| formula | case | method | C-H separation at the saddle point for the dissociating bond [angstrom] | TS imaginary mode frequency with a frozen slab (absolute value) [cm^-1] | net Bader charge of the adsorbate at the transition state [e] | ΔE_ZPE‡ for the forward reaction [eV] |
|---|---|---|---|---|---|---|
| reaction Ru(CH2CHCHCH2)(PhEt)* → Ru(CH2CHCHCH)(PhEt)* + H* on Ru(10-15) precovered with 1.2 PhEt per nm² | 1.69 nm² cell, PhEt: ethylbenzene | rev-vdW-DF2 | 1.48 | 868 | -0.88 | -0.11 |